DFT results

| crystal | system | method | remark | core-level Cu 2p3/2 binding energy (from the Fermi level, calibrated to one measured line) [eV] | core-level Cu 2p3/2 binding-energy shift (relative to the substrate's own line) [eV] | initial-state part of the Cu 2p3/2 shift (relative to the substrate's own line) [eV] | final-state (screening) part of the Cu 2p3/2 shift (relative to the substrate's own line) [eV] |
|---|---|---|---|---|---|---|---|
| clean Cu(111) surface | surface Cu atom (bonded to H and 9 Cu; level with the adsorbate-free surface's top heavy atom; one of 3 alike) beside reacted SbH3 (split into H2Sb (on Cu) and H (on Cu)), adsorbed at an areal density of 1.14/nm² | r²SCAN ΔSCF on r²SCAN+rVV10 geometries | its lab check passed, but had no case like this; other products may be lower | 932.69 | -0.11 | -0.16 | 0.05 |